First-principles data

compound & symmetry & method & result \\
\hline
Mg₂NiRhGe₂ & #72 & r2SCAN meta-GGA & electrons per atom (filled shells, Ge 4p) 3.5; band centre from the Fermi level (filled shells, Ge 4p) -3.49 eV \\
Nb₂PtTe₆ & #12 & r2SCAN+rVV10 & electrons per atom (filled shells, Pt 5d) 9.0; band centre from the Fermi level (filled shells, Pt 5d) -3.25 eV; electrons per atom (filled shells, Nb 4d) 4.3; band centre from the Fermi level (filled shells, Nb 4d) -2.58 eV; electrons per atom (filled shells, Te 5s) 1.8; band centre from the Fermi level (filled shells, Te 5s) -11.44 eV \\
monoclinic UFeGe & #11 & r2SCAN meta-GGA & electrons per atom (filled shells, Ge 4s) 1.2; band centre from the Fermi level (filled shells, Ge 4s) -8.91 eV; electrons per atom (filled shells, Ge 4p) 2.8; band centre from the Fermi level (filled shells, Ge 4p) -2.92 eV \\
ordered Hf₀.₇₅Zr₀.₂₅V₂ & #156 & r2SCAN meta-GGA & electrons per atom (filled shells, Hf 5d) 3.1; band centre from the Fermi level (filled shells, Hf 5d) -1.29 eV; electrons per atom (filled shells, Zr 4d) 3.2; band centre from the Fermi level (filled shells, Zr 4d) -1.25 eV; electrons per atom (filled shells, V 3d) 3.9; band centre from the Fermi level (filled shells, V 3d) -1.19 eV \\
Gd₂AlSiI₂ & #156 & r2SCAN+rVV10 & electrons per atom (filled shells, I 5p) 5.2; band centre from the Fermi level (filled shells, I 5p) -3.91 eV \\
LaIrF₇ & #14 & r2SCAN meta-GGA & electrons per atom (filled shells, La 5d) 0.9; band centre from the valence band top (filled shells, La 5d) -4.81 eV; electrons per atom (filled shells, La 4f) 0.2; band centre from the valence band top (filled shells, La 4f) -4.00 eV; electrons per atom (filled shells, Ir 5d) 6.4; band centre from the valence band top (filled shells, Ir 5d) -3.21 eV \\
Sn4BiSb3 & Pm-3m & r2SCAN+rVV10 & electrons per atom (filled shells, Bi 6p) 3.2; band centre from the Fermi level (filled shells, Bi 6p) -2.98 eV; electrons per atom (filled shells, Sb 5s) 1.7; band centre from the Fermi level (filled shells, Sb 5s) -9.07 eV; electrons per atom (filled shells, Sb 5p) 3.3; band centre from the Fermi level (filled shells, Sb 5p) -2.80 eV \\
SrGaSi & Pmmm & r2SCAN meta-GGA & electrons per atom (filled shells, Ga 4s) 1.1; band centre from the Fermi level (filled shells, Ga 4s) -7.54 eV; electrons per atom (filled shells, Ga 4p) 2.7; band centre from the Fermi level (filled shells, Ga 4p) -3.07 eV; electrons per atom (filled shells, Si 3p) 3.3; band centre from the Fermi level (filled shells, Si 3p) -3.37 eV \\
CaZr₄N₆ & #63 & r2SCAN meta-GGA & electrons per atom (filled shells, Zr 4d) 2.1; band centre from the valence band top (filled shells, Zr 4d) -2.76 eV; electrons per atom (filled shells, N 2p) 4.2; band centre from the valence band top (filled shells, N 2p) -2.13 eV \\
Y5CuAg4 & P4/mmm & r2SCAN meta-GGA & electrons per atom (filled shells, Y 4d) 2.2; band centre from the Fermi level (filled shells, Y 4d) -1.88 eV; electrons per atom (filled shells, Cu 3d) 9.7; band centre from the Fermi level (filled shells, Cu 3d) -3.04 eV; electrons per atom (filled shells, Ag 4d) 9.7; band centre from the Fermi level (filled shells, Ag 4d) -5.26 eV \\
VGaAl₂ & #119 & r2SCAN meta-GGA & electrons per atom (filled shells, V 3d) 4.2; band centre from the Fermi level (filled shells, V 3d) -1.63 eV; electrons per atom (filled shells, Ga 4s) 1.0; band centre from the Fermi level (filled shells, Ga 4s) -7.32 eV; electrons per atom (filled shells, Ga 4p) 2.4; band centre from the Fermi level (filled shells, Ga 4p) -4.14 eV \\
BaCaGa2Si2 & P63/mmc & r2SCAN meta-GGA & electrons per atom (filled shells, Si 3p) 3.3; band centre from the Fermi level (filled shells, Si 3p) -3.05 eV \\
La₂Ir₄AgGe₃ & #115 & r2SCAN meta-GGA & electrons per atom (filled shells, Ag 4d) 9.7; band centre from the Fermi level (filled shells, Ag 4d) -5.29 eV; electrons per atom (filled shells, Ge 4s) 1.4; band centre from the Fermi level (filled shells, Ge 4s) -9.46 eV; electrons per atom (filled shells, Ge 4p) 2.8; band centre from the Fermi level (filled shells, Ge 4p) -4.03 eV \\
MoPdPt₄ & #12 & r2SCAN meta-GGA & electrons per atom (filled shells, Mo 4d) 5.1; band centre from the Fermi level (filled shells, Mo 4d) -3.15 eV; electrons per atom (filled shells, Pd 4d) 9.2; band centre from the Fermi level (filled shells, Pd 4d) -3.29 eV; electrons per atom (filled shells, Pt 5d) 8.9; band centre from the Fermi level (filled shells, Pt 5d) -3.64 eV \\
Tl₂PbHfSe₄ & #15 & r2SCAN+rVV10 & electrons per atom (filled shells, Tl 6s) 1.9; band centre from the valence band top (filled shells, Tl 6s) -5.05 eV; electrons per atom (filled shells, Tl 6p) 1.0; electrons per atom (filled shells, Pb 6s) 1.9; band centre from the valence band top (filled shells, Pb 6s) -7.58 eV; electrons per atom (filled shells, Pb 6p) 1.6 \\
La₂MgCrO₆ & #12 & r2SCAN+U & electrons per atom (filled shells, O 2p) 4.9; band centre from the valence band top (filled shells, O 2p) -2.62 eV \\
CaO2 & C2/c & r2SCAN meta-GGA & electrons per atom (filled shells, O 2p) 4.7; band centre from the valence band top (filled shells, O 2p) -3.20 eV \\
Ba₅Ru₂O₉Br₂ & #194 & r2SCAN meta-GGA & electrons per atom (filled shells, Br 4p) 5.8; band centre from the valence band top (filled shells, Br 4p) -2.70 eV \\
Zr2CoPt3Si4 & P-4m2 & r2SCAN meta-GGA & electrons per atom (filled shells, Si 3p) 3.0; band centre from the Fermi level (filled shells, Si 3p) -4.61 eV \\
BaSr₂CoO₅ & #140 & r2SCAN+U & electrons per atom (filled shells, Ba 5p) 5.9; band centre from the valence band top (filled shells, Ba 5p) -11.34 eV; electrons per atom (filled shells, Co 3d) 6.7; band centre from the valence band top (filled shells, Co 3d) -5.84 eV; electrons per atom (filled shells, O 2p) 5.2; band centre from the valence band top (filled shells, O 2p) -2.43 eV \\
Sc₂Pt₂Ga & #15 & r2SCAN meta-GGA & electrons per atom (filled shells, Sc 3d) 1.7; band centre from the Fermi level (filled shells, Sc 3d) -2.49 eV; electrons per atom (filled shells, Pt 5d) 9.0; band centre from the Fermi level (filled shells, Pt 5d) -3.95 eV; electrons per atom (filled shells, Ga 4s) 1.3; band centre from the Fermi level (filled shells, Ga 4s) -6.98 eV \\
SrZnF4 & P21/c & r2SCAN meta-GGA & electrons per atom (filled shells, Zn 3d) 10; band centre from the valence band top (filled shells, Zn 3d) -2.91 eV; electrons per atom (filled shells, F 2p) 5.8; band centre from the valence band top (filled shells, F 2p) -2.42 eV \\
Cs₃Nb₂I₉ & #194 & r2SCAN+rVV10 & electrons per atom (filled shells, Cs 5p) 6.0; band centre from the valence band top (filled shells, Cs 5p) -8.51 eV; electrons per atom (filled shells, Nb 4d) 4.0; band centre from the valence band top (filled shells, Nb 4d) -2.51 eV; electrons per atom (filled shells, I 5p) 5.4; band centre from the valence band top (filled shells, I 5p) -2.62 eV \\
ordered LaSn₀.₂₅Si₀.₇₅ & #8 & r2SCAN meta-GGA & electrons per atom (filled shells, Sn 5p) 2.7; band centre from the Fermi level (filled shells, Sn 5p) -2.31 eV; electrons per atom (filled shells, Si 3p) 2.8; band centre from the Fermi level (filled shells, Si 3p) -2.45 eV \\